We ran r2SCAN+SOC on substitutional Ga on the B site (Ga_B) in W3B2 in P4/mbm (1 in 12) and found that its electronic density of states near the Fermi level (within about 0.4 eV) is 0.431 states/eV per atom.
When a (10-11) slab of Ca4Ag2Ga in R-3m (8.8 Å film) is calculated with r2SCAN+D3(BJ), the WF is 2.70 eV.
When a (0 0 1) slab of FeSeS in P213 (5.5 Å film) is calculated with DFT (LDA), the valence band maximum below the vacuum level is 5.06 eV.
When a (1 0 0) slab of trititanium aluminide (Ti3Al) in I4/mmm (3.9 Å film) is calculated with DFT (LDA), the computed E_gap is 0.00 eV. When bulk Ti3Al (P63/mmc) is measured, the band gap is 0 eV (metallic, no gap).
We ran HISS on a (11-20) slab of RuCoNi2 in P-6m2 (6.4 Å film) (remark: doubtful: the run may have ended in a false, metastable or unconverged electronic or spin state) and found that its net magnetic moment μ is 1.33 Bohr magnetons per atom.
When Nb2Pd9Bi in P4/mmm is calculated with r2SCAN-L, the electronic density of states near the Fermi level (within about 0.4 eV) is 0.733 states/eV per atom.
We ran DFT (LDA) on Hf3C2Si in P63/mmc and found that its electronic density of states near the Fermi level (within about 0.4 eV) is 0.255 states/eV per atom.
We ran DFT-HSE06 on a (110) surface slab of Ca4Al2N (about 8 Å thick (on the ordered crystal's own axes)) and found that its electronic density of states near the Fermi level (within about 0.2 eV) is 0.309 states/eV per atom.